{"formula": "LuThO2N", "sg": "P3m1", "xc": "hybrid DFT (HSE06)", "total magnetic moment per atom [Bohr magnetons per atom]": 0.00}
{"formula": "RbK2ScF6", "sg": "Fm-3m", "xc": "DFT (r2SCAN)", "total magnetic moment per atom [Bohr magnetons per atom]": 0.00}
{"formula": "La2Ni2I", "sg": "C2/m", "xc": "DFT (r2SCAN)", "total magnetic moment per atom [Bohr magnetons per atom]": 0.00}
{"formula": "CsFeSiO4", "sg": "F-43m", "xc": "r²SCAN+U", "V/N [A^3/atom]": 18.5}
{"formula": "Sr₂AlRuO₆", "sg": "Fm3̄m, No. 225", "xc": "DFT (r2SCAN)", "calculated density [g cm⁻³]": 5.81, "energy above the convex hull of competing phases [meV atom⁻¹]": -38, "E_coh [eV atom⁻¹]": 5.67}
{"formula": "Co₇Mo₉N₁₆", "sg": "P3̄m1, No. 164", "xc": "DFT (r2SCAN)", "remark": "the magnetic order is undecided", "max. atomic moment [μB]": 2.24, "magnetization [T]": 0.15, "abs((N_↑ − N_↓)/(N_↑ + N_↓)) at EF [%]": 31}
{"formula": "MgCoMnF₆", "sg": "Cmm2, No. 35", "xc": "r²SCAN+U", "E_form [eV atom⁻¹]": -3.05}
{"formula": "Pb₂MgF₆", "sg": "Fmm2, No. 42", "xc": "DFT (r2SCAN)", "calculated bandgap [eV]": 5.35}
{"formula": "CrMnGaC", "sg": "R3m", "xc": "DFT (PBE)", "max. atomic moment [μB]": 1.73, "magnetization [T]": 0.51, "abs((N_↑ − N_↓)/(N_↑ + N_↓)) at EF [%]": 100, "ferromagnetic stabilization energy relative to the lowest competing magnetic order [meV per magnetic atom]": 42}
{"formula": "BaWSiN₄", "sg": "I4̄, No. 82", "xc": "hybrid DFT (HSE06)", "calculated minimum direct energy gap [eV]": 4.07, "calculated density [g cm⁻³]": 5.44, "energy above the convex hull of competing phases [meV atom⁻¹]": -75}
{"formula": "CaMn₂PN₄", "sg": "I4̄2m, No. 121", "xc": "DFT (r2SCAN)", "total magnetic moment per atom [Bohr magnetons per atom]": 0.00}
{"formula": "LuBiF6", "sg": "P21/m", "xc": "hybrid DFT (HSE06)", "calculated bandgap [eV]": 6.73}